DFT results

At the PET-OMat-S (machine-learned potential) level, Ag₄CuNi₄ (C2/m) shows a mean atomic volume of 13.9 Å³ per atom.

At the r²SCAN+SOC level, a neutral V vacancy in TaVB3 (Cmcm) (50-atom cell, from the pure elements) (remark: doubtful: it includes the strain energy of another functional's geometry) shows an E_form of 3.61 eV.